Simulation summary

crystal & symmetry & system & functional & remark & surface energy per unit area [J/m²] \\
\hline
La$_{2}$PtN$_{2}$ & No. 139 & (001)-oriented surface, film 12.6 angstroms in thickness & r²SCAN & - & 1.44 \\
La$_{3}$Rh$_{2}$In$_{3}$ & No. 12 & (010)-oriented surface, film 7.2 angstroms in thickness & r²SCAN & - & 1.14 \\
Na$_{2}$HgSe$_{2}$ & No. 139 & (100)-oriented surface, film 10.6 angstroms in thickness & HSE06 & - & 0.34 \\
Ca$_{2}$In$_{2}$Bi$_{3}$ & No. 12 & (110)-oriented surface, film 8.7 angstroms in thickness & r²SCAN+D3(BJ)+SOC & doubtful: it includes the strain energy of another functional's geometry & 0.53 \\
Cd$_{5}$ZnTe$_{6}$ & No. 157 & (10$\bar{1}$0)-oriented surface, film 20.4 angstroms in thickness & HSE06 & - & 0.21 \\
BaSr$_{2}$Sc$_{2}$O$_{6}$ & No. 139 & (101)-oriented surface, film 12.0 angstroms in thickness & HSE06 & - & 0.67 \\
Hf$_{4}$TiN$_{5}$ & No. 87 & (110)-oriented surface, film 5.0 angstroms in thickness & r²SCAN+D3(BJ) & - & 2.70 \\
TaAu$_{5}$ & No. 12 & (110)-oriented surface, film 11.1 angstroms in thickness & r²SCAN & - & 1.28 \\